At the r²SCAN level, NaPt3O4 (Pm-3n) shows a degree of current spin polarization (negative when minority-spin dominated) of 0.0 %, a ħω_p (minimum over directions) of 4.22 eV, a largest plasma energy ħω_p along any direction of 4.22 eV, a ρ_0λ of 22.4 10⁻¹⁶ Ω m², a ρ × λ (best axis) of 22.4 10⁻¹⁶ Ω m² and a highest ρλ among the transport axes of 22.4 10⁻¹⁶ Ω m².
According to r²SCAN, hexagonal Lu3Y2Ge3 (#193) has a degree of current spin polarization (negative when minority-spin dominated) of 0.0 %, a ħω_p (minimum over directions) of 1.67 eV, a largest plasma energy ħω_p along any direction of 1.85 eV, a ρ_0λ of 43.2 10⁻¹⁶ Ω m², a ρ × λ (best axis) of 33.7 10⁻¹⁶ Ω m² and a highest ρλ among the transport axes of 50.2 10⁻¹⁶ Ω m².